Simulation summary

Crystal & System & Method & Remark & Energy of the final state relative to the neutral passivated site alone and H2S in the gas [eV] \\
\hline
silicon dangling bond with two N neighbors and one O neighbor, near the interface between Si(001) and Si$_4$O$_5$N$_2$ & 1.9 Å into the amorphous Si4O5N2 from interface 1, total charge 0, reaction: Si-H + H2S → Si-SH + H2 & r2SCAN & one path at one site in one model; an end point may not be fully relaxed; the products have a lower arrangement; not checked against measurements & 0.17 \\
silicon dangling bond backed by one germanium, one oxygen and one silicon atom near the interface of HfO$_2$/SiO$_2$ on Si$_{0.75}$Ge$_{0.25}$(001) strained to the silicon lattice & 0.6 Å into the Si0.75Ge0.25 from interface 1, the upper (001) face of Si0.75Ge0.25 against SiO2, total charge 0, reaction: Si-H + H2S → Si-SH + H2 & RPBE & one path at one site in one model; an end point may not be fully relaxed; the products have a lower arrangement; not checked against measurements & 1.25 \\